Compound	Case	Functional	Remark	log10(k1/s⁻¹), forward step, T = 200 °C	log10(k1/s⁻¹), forward step, T = 300 °C	log10(k1/s⁻¹), forward step, T = 400 °C	300 °C reverse rate constant per site at unit coverages, log10(k/s⁻¹)
MoI* → Mo* + I* on O-precovered Mo(110) (8.0 O/nm²)	1.12 nm² cell	harmonic transition-state theory on r2SCAN+rVV10//rev-vdW-DF2	the same calculation in rev-vdW-DF2 missed its lab check on clean surfaces' barriers; the layer rearranges into a higher form than its reference, and a lower one may exist; the barrier may be too high, as the path starts above the reactants' lowest state	1.4	3.4	4.7	6.3
cyclo[C(C)CCHCHCHCH]* → cyclo[C(C)CCCHCHCH]* + H* on Ru(10-15)	-	harmonic transition-state theory on rev-vdW-DF2	this method missed its lab check on barriers	2.6	4.5	5.9	6.3
dissociation of adsorbed CH3OH into adsorbed CH2OH and H on Cl-precovered Rh(111) (6.0 Cl atoms per nm²)	1.01 nm² cell	harmonic transition-state theory on optB88-vdW//rev-vdW-DF2	the same calculation in rev-vdW-DF2 missed its lab check on clean surfaces' barriers	4.2	5.6	6.6	7.9